compound & space group & system & theory & result \\
\hline
Mo4SSe3Te4 & P3m1 & +0.8% biaxial strain in the (0001) plane & optB88-vdW & calculated band gap 0.0 eV \\
Zr$_{2}$O$_{3}$S & Pmm2 & - & HSE06@PBE & calculated band gap 3.3 eV \\
Ge3Si3N8 & Pm & +0.8% biaxial strain in the (001) plane & DFT-r2SCAN & lattice constant a 7.872 Å; lattice constant b 3.017 Å; lattice constant c 7.821 Å; density 4.286 g/cm³; mean distance to the nearest neighbour 1.770 Å; shortest distance from Ge to its first shell of neighbours 1.805 Å \\
ScTaO$_{4}$ & P2$_{1}$/c & - & DFT-PBEsol & mean electron effective mass 1.36 electron masses \\
TaNb$_{5}$C$_{3}$N$_{3}$ & Cm & - & DFT-PBEsol & shortest distance from Nb to its first shell of neighbours 2.167 Å; longest distance from Nb to its first shell of neighbours 2.273 Å \\
B2 ScRu & - & under uniaxial strain of +1.5% in the [110] direction & DFT-PBE & lowest optical phonon at the zone centre (negative if imaginary) 202.3 cm⁻¹ \\
In4GaP5 & Imm2 & +1.5% uniaxial strain along [001] & DFT-PBEsol & longest distance from In to its first shell of neighbours 2.556 Å; mean transverse strain -0.514 % \\
Pt$_{2}$Al$_{9}$ & P2$_{1}$/c & ε$_{biax}$ = +0.75% in the (001) plane & DFT-PBEsol & lattice constant a 6.430 Å; lattice constant b 6.411 Å; lattice constant c 8.836 Å; density 5.810 g/cm³; mean distance to the nearest neighbour 2.562 Å; shortest distance from Al to its first shell of neighbours 2.520 Å \\